Calculated properties

Within DFT (r2SCAN), CaPt2Ge (Cmcm) is found to have an electric field gradient V<sub>zz</sub> at Pt of 14.9 ×10²¹ V/m² and a η<sub>Q</sub>(Pt) of 0.90. SrPdPtBi<sub>2</sub> (P2<sub>1</sub>/m) was studied in r2SCAN+rVV10, where its electric field gradient V<sub>zz</sub> at Pt equals -3.45 ×10²¹ V/m² and its η<sub>Q</sub>(Pt) equals 0.44. Ag2HgPdCl6 (P-1) was studied in r2SCAN+rVV10, where its electric field gradient V<sub>zz</sub> at Hg equals -46.7 ×10²¹ V/m², its η<sub>Q</sub>(Hg) equals 0.44, its absolute value of eQV_zz/h at the mercury nucleus equals 437 MHz and its highest Hg NQR frequency equals 225 MHz. Within DFT (r2SCAN), BaMgIrGa<sub>2</sub> (P4/mmm) is found to have an electric field gradient V<sub>zz</sub> at Ba of -0.15 ×10²¹ V/m², an absolute value of eQV_zz/h at the barium nucleus of 0.852 MHz and a highest Ba NQR frequency of 0.426 MHz.